Within r2SCAN + T-matrix and Boltzmann transport, a germanium substitutional on aluminum (GeAl) in zinc-blende aluminum arsenide (F-43m) (N_defect = 1e20 cm^-3, charge state +1, free-carrier scattering omitted) (remark: this method missed its lab check on dopants that give free carriers) is found to have a κ_L (300 K, defect mass perturbation only) of 60.9 W/mK.
the reactant complex of the gas-phase abstraction HfF4 + CH3 → HfF3 + CH3F (doublet) was studied in PW6B95-D3(BJ)//ωB97X-D3(BJ) (remark: not checked against measurements; strong spin-orbit coupling is left out), where its 298 K enthalpy referenced to the isolated reactants equals -21.9 kJ/mol.
Within ωB97M-V//r2SCAN+rVV10, SiMe3(NMe2) adsorbed on amorphous InGaZnO4 with 6.9 OH per nm² (0.86 intact molecules per nm²) (remark: not checked against measurements; one small patch, and a learned potential made the glass; the surface is metastable, as it has a lower form) is found to have an electronic adsorption energy ΔE_ads, exothermic negative of -1.00 eV.
Within DFT-LDA, germanium-doped Hf0.5Zr0.5O2, antipolar orthorhombic phase (Pbca), dopant concentration 6.25% of cation sites (-1% biaxial strain relative to the polar phase's (111) plane, lowest-energy orientation for this phase, one Hf15Zr15Ge2O64 SQS cell) (remark: not checked against measurements) is found to have an energy difference from the polar Pca2_1 film, E − E_film(Pca2_1) of -6.2 meV per formula unit.
an O vacancy near the interface of Si4O5N2 on Si(001) (3.4 Å into the amorphous Si4O5N2 from interface 2, at a site bonded to 2 Si) was studied in TASK (remark: one site in one model; one charge is only metastable; the same calculation in HSE06 missed its lab check), where its +2/+1 trap level above the silicon valence band edge equals -0.37 eV, its +2/0 trap level above the silicon valence band edge equals -0.98 eV and its +1/0 trap level above the silicon valence band edge equals -1.60 eV.
Within PBE0-D3(BJ)//ωB97X-D3(BJ), the gas-phase dissociative electron attachment e⁻ + CF3CH=CF2 → CF2=CH⁻ + CF3 (parent molecule: 1,1,3,3,3-pentafluoropropene) (remark: not checked against measurements) is found to have a 0 K thermochemical threshold energy of 2.87 eV.
Within r2SCAN on r2SCAN+rVV10 geometries, a C atom (in C8H21N2Si; bonded to N and 3 C; one of 2 alike) of reacted SiH2(NHtBu)2 (split into C8H21N2Si (on Si and Ti) and H (on Si)) on TiSi2(001) (Strukturbericht C54, clean surface) (θ = 0.64 nm⁻²) (remark: the thin slab distorts; the surface is metastable, as it has a lower form; other products may be lower) is found to have a Bader atomic charge q(C) in the electronic ground state of 0.34 e.
the gas-phase reaction CoCl2(AsH3) → CoCl2 + AsH3 was studied in r2SCAN-D4//PBE0-D3(BJ) (remark: this method missed its lab check), where its bond dissociation enthalpy at 298 K equals 51.2 kJ/mol.
Within DFT-LDA, tetragonal P42/nmc Hf0.5Zr0.5O2 with Be substituting 3.12% of the cation sites and charge-compensating vacancies on 1.56% of the O sites (0% biaxial strain relative to the polar phase's (111) plane, lowest-energy orientation for this phase, one Zr16Hf15BeO63 SQS cell) (remark: not checked against measurements) is found to have an orientationally averaged ε_∞ of 5.29.
Within ωB97M-V/SMD//B3LYP-D4 with 12 explicit outer waters, [Y(C6H4O2)(H2O)6]⁺(aq) (square antiprismatic, singlet, ligand bound by 2 phenolic O; ligand, in any protonation state: catecholate) is found to have a total IAO charge on the outer water molecules of 0.26 e.
The reaction OctSH → SH* + C8H17* (OctSH = 1-octanethiol) on bare Cu(111) (1.48 nm² cell) was studied in optB88-vdW//r2SCAN+rVV10 (remark: not checked against measurements), where its reaction energy from the separated reactants to the adsorbed products equals -1.20 eV.
Within r²SCAN, a vacancy of N in Si2N2O (Cmc21) (net spin 0 μB at charge +1 and 1 μB at charge 0) (remark: the same atoms are lower as another defect) is found to have a configuration coordinate displacement ΔQ for the +1/0 transition of 3.16 amu^½ Å and a ΔR_max between charge states +1 and 0 of 0.39 Å.
gaseous VCl3(NHMe) (name: trichloro(methylamido)vanadium) was studied in r2SCAN-D4//ωB97X-D3(BJ) (remark: not checked against measurements; the double hybrid and the other functionals disagree; the ion is at best metastable), where its adiabatic ionization energy equals 8.13 eV.
tetragonal P42/nmc ZrO2 with Gd substituting 6.25% of the cation sites and charge-compensating vacancies on 1.56% of the O sites (-1% biaxial strain relative to the polar phase's (111) plane, lowest-energy orientation for this phase, one Zr30Gd2O63 SQS cell) was studied in r²SCAN (remark: the same calculation in r2SCAN+rVV10 missed its lab check), where its mean static dielectric constant at fixed strain equals 50.3, its clamped static out-of-plane κ for a fourfold axis about 55° to the film normal equals 62.6, its minimum principal static dielectric constant (clamped, constant strain) equals 20.9, its second-largest principal static permittivity at constant strain equals 48.0 and its largest principal static relative permittivity ε^S equals 82.1.
Within transition-state theory with Eckart tunneling on ωB97M-V//ωB97X-D3(BJ), the gas-phase reaction Hf(CH3O)3Cp + cyclo[CH2SiH2CH2SiH2] → Hf(CH2SiH2CH2SiH2OCH3)(CH3O)2Cp (second reactant: a molecular model of a carbosilane ring of two Si; surface modeled: a low-k organosilicate) (remark: not checked against measurements) is found to have a log10 k at 100 °C (high-pressure limit, k in cm³ molecule⁻¹ s⁻¹) of -23.6, a log10 k at 200 °C (high-pressure limit, k in cm³ molecule⁻¹ s⁻¹) of -22.2, a log10 k at 300 °C (high-pressure limit, k in cm³ molecule⁻¹ s⁻¹) of -21.3 and a log10 k at 400 °C (high-pressure limit, k in cm³ molecule⁻¹ s⁻¹) of -20.6.
Within LAK on r2SCAN geometries, an O atom (bonded to 1 In, 1 Ga and 1 Zn; 1.65 Å from the defect) at interstitial H (charge -1; as a hydroxyl; nearest metals Ga at 2.4 Å, Zn at 2.4 Å, Zn at 2.6 Å, Zn at 2.7 Å and Zn at 2.9 Å) in amorphous phase of In-Ga-Zn-O with 2:1:2 cation stoichiometry (remark: such values missed their lab check; a learned potential made the glass; metals trap two of the electrons, and in HSE06 such forms are almost never as stable as charge +1; includes a lasting rearrangement of the glass) is found to have an electric quadrupole coupling constant C_Q of the O-17 nucleus of 4.20 MHz.
Within r²SCAN, a defect pair of a sodium substitutional on magnesium and a vacant magnesium site (NaMg–VMg) in periclase (magnesium oxide) (most stable geometry for each charge state) (remark: the supercell may bias an open shell's anisotropy; not checked against measurements) is found to have a lowest diagonal component of the elastic dipole tensor in its principal axes, for charge state -1 and a Fermi level at the valence band edge (positive if it swells the crystal) of 5.6 eV, a second-largest principal value of the elastic dipole tensor P_ij at q = -1 with the Fermi level at the valence band edge (positive sign for expansion) of 6.8 eV and a largest principal elastic dipole component, q = -1, Fermi level referenced to and set at the VBM (positive sign for lattice dilation) of 8.2 eV.
Tetrakis(dimethylamido)molybdenum adsorbed on a full inhibitor layer of aniline (bound by aniline → C6H6N* + ½ H2; 2.0 per nm²), less one molecule per cell, on W(110) (clean surface) (1.48 nm² surface unit cell) was studied in r2SCAN+rVV10 (remark: not checked against measurements), where its molecular adsorption energy (negative if bound) equals -3.01 eV.
the gas-phase dissociative electron attachment e⁻ + AlH(iBu) → Al(iBu) + H⁻ was studied in B2GP-PLYP-D3(BJ)//ωB97X-D3(BJ) (remark: not checked against measurements), where its 0 K thermochemical threshold energy equals 1.50 eV.
Within r2SCAN with HSE06 band edges, Ru on Al's site in InAl7N8 (Cm) (an ordered alloy, on the 4b site with 4 N neighbours at a mean 1.90 Å, with the pure elements as reservoirs) (remark: not checked against measurements) is found to have a midgap formation energy of 6.16 eV and an equilibrium charge state for a mid-gap Fermi level of 1 e.
polar orthorhombic (Pca21) Hf0.5Zr0.5O2 with Lu on 6.25% of the cation sites and compensating vacancies on 1.56% of the O sites (stress-free, one quasi-random Hf15Zr15Lu2O63 cell, single domain, axis 1 the long one and 3 along the polarization as counted from fluorite) was studied in r²SCAN (remark: not checked against measurements), where its stiffness coefficient C11 equals 359 GPa, its stiffness coefficient C22 equals 388 GPa, its stiffness coefficient C33 equals 388 GPa, its stiffness coefficient C23 equals 129 GPa, its stiffness coefficient C13 equals 109 GPa and its stiffness coefficient C12 equals 142 GPa.
An ordered monolayer of the amine C8H19N (R-NH2 → RNH2*, R = octyl) on adsorbate-free Mo(110) surface (Γ = 3.58 molecules nm⁻², 1/cell) was studied in rev-vdW-DF2 (remark: not checked against measurements), where its SAM formation energy per molecule vs the unfunctionalized surface and gas-phase precursor (negative if exothermic) equals -1.74 eV, its areal reaction energy ΔE/A (uncoated surface and gas as reference, ΔE < 0 favorable) equals -6.2 eV/nm² and its Φ_bare equals 4.86 eV.
Within CCSD(T)//ωB97X-D3(BJ), the gas-phase DEA reaction SnH3Br + e⁻ → SnH2Br⁻ + H (remark: not checked against measurements) is found to have a 0 K thermochemical threshold energy of 0.51 eV.
P42/nmc tetragonal HfO2 containing 6.25% aluminum and 6.25% vanadium on the metal sites (zero pressure, one Hf28Al2V2O64 SQS) was studied in r2SCAN+rVV10 (remark: not checked against measurements; the tetragonal cell is distorted, and is tetragonal only on average), where its smallest pseudocubic lattice constant equals 5.028 Å, its intermediate-length cell edge in the pseudocubic setting equals 5.047 Å and its length of the longest pseudocubic cell edge equals 5.183 Å.
Within HSE06-D3(BJ)//r2SCAN+rVV10, the reaction [C6H6N]* + HfCl4 → Cl* + [C6H6N]HfCl3 at a full inhibitor layer of aniline (bound by aniline + OH* → C6H6N* + H2O; 4.2 per nm²) on Cu2O(100) with bridging OH at an areal density of 5.6/nm², standing in for copper's native oxide (1.43 nm² surface unit cell) (remark: not checked against measurements; in the adsorbed product the ligand only bridges to the surface) is found to have a reaction energy from the separated reactants to the adsorbed products of 0.46 eV.
Ga on Al's site in alpha-Al2O3 (R-3c) (charge +1, spin 1/2, about C1 symmetry, nucleus: Al with 6 O at 1.85 to 1.97 Å, 3.33 Å from the atom with the most spin) was studied in PBEsol on HSE06 geometries, where its atomic spin population (Voronoi partitioning) equals 0.000 electrons.
A neutral Sb atom on Ge's site in (111) face of germanium capped with hydrogen atoms (surface cell area 1.25 nm²) was studied in RPBE//r2SCAN+rVV10 (remark: r2SCAN+rVV10 missed its lab check), where its segregation energy from the eighth atomic layer to the top atomic layer (negative if favourable) equals 0.43 eV, its segregation energy from the eighth atomic layer to the second atomic layer (negative if favourable) equals 0.18 eV, its segregation energy from the eighth atomic layer to the third atomic layer (negative if favourable) equals 0.00 eV, its segregation energy from the eighth atomic layer to the fourth atomic layer (negative if favourable) equals 0.03 eV and its segregation energy from the eighth atomic layer to the top atomic layer, with that site's H gone to the gas as ½ H2 (negative if favourable) equals -1.20 eV.
A Ga atom (bonded to 4 O at 1.79 to 1.88 Å) in amorphous Ga-Zn oxide (Ga:Zn = 2:1) (defect-free, quenched sample 2) was studied in r²SCAN (remark: such values missed their lab check; a learned potential made the glass), where its ⁷¹Ga QCC (C_Q) equals 19.1 MHz and its electric field gradient asymmetry parameter equals 0.22.
The reaction O-H* + HfCl4 → O-HfCl3* + HCl at a full inhibitor layer of trimethoxy(propyl)silane (bound by Si(nPr)(OMe)3 + H* → SiC5H13O2* + CH4O; 1.8 per nm²), less one molecule per cell, on TiN(111), with a full layer of O in the places of the next N, and H on one O in three (1.62 nm² cell, gas at 10 Pa) was studied in transition-state theory on optB88-vdW//r2SCAN+rVV10 (remark: not checked against measurements; with estimated vibrations), where its common logarithm of the net per-site reaction rate in s⁻¹ at 150 °C, competition from other reactions ignored equals 4.1, its common logarithm of the net per-site reaction rate in s⁻¹ at 250 °C, competition from other reactions ignored equals 4.1 and its common logarithm of the net per-site reaction rate in s⁻¹ at 350 °C, competition from other reactions ignored equals 4.1.
wurtzite GaN with 12.5% B on the cation sublattice (zero pressure, one Ga42B6N48 SQS) was studied in HSE (remark: not checked against measurements; functionals disagree widely), where its k_t² equals 0.3 %.
The removal of one surface atom as PF3(g) on F-covered InP(110) at a coverage of 2.7 F atoms/nm², starting from the clean surface (surface unit cell of 1.47 nm²) was studied in rev-vdW-DF2//r2SCAN+rVV10 (remark: not checked against measurements; a rebuilt layer, which a real surface needn't reach; an upper bound), where its energy cost of removal at the easiest site found, with any ligands abstracted from the surface equals 1.45 eV.
Within r2SCAN with half a core hole, an O atom (neighbours Ga at 1.88 Å (which has 5 O), Ga at 1.89 Å (5 O), Ga at 1.91 Å (5 O)) in amorphous Ga2O3 (defect-free, quenched sample 4, 1 eV broadening, energy scale calibrated to ZnO's measured peak) (remark: such values missed their lab check; a learned potential made the glass) is found to have a photon energy at which the O K-edge absorption cross section first reaches 0.25 Mb of 533.28 eV, a center of mass of the O K-edge XAS spectrum between 528 and 548 eV of 539.33 eV, an O K-edge XANES peak energy (peak 1 of 3) of 535.1 eV, an O K-edge absorption peak energy (2nd of 3 peaks) of 538.2 eV and an oxygen K-edge NEXAFS peak position (3rd peak out of 3) of 543.7 eV.